Calculated properties

Q: What does hybrid DFT (HSE06) give for substitutional Cr on the Al site (Cr_Al) in corundum (Al₂O₃) (charge 0, spin 3/2, about C3 symmetry, nucleus: Al with 6 O at 1.84 to 1.98 Å, 3.26 Å from the atom with the most spin, mean of 3 alike) (remark: the isotropic part lacks core polarization)?
A: The isotropic ²⁷Al HFCC is 2.85 MHz and the b(²⁷Al) = (A∥ − A_iso)/2 is 0.69 MHz.

Q: What does DD-PBE0 on HSE06 geometries give for a N-on-Al antisite defect (N_Al) in w-AlN (charge -3, spin 1/2, about C1 symmetry, nucleus: Al with 4 N at 1.81 to 1.90 Å, 2.89 Å from the atom with the most spin) (remark: the isotropic part lacks core polarization)?
A: The isotropic ²⁷Al HFCC is -17.8 MHz and the b(²⁷Al) = (A∥ − A_iso)/2 is 1.11 MHz.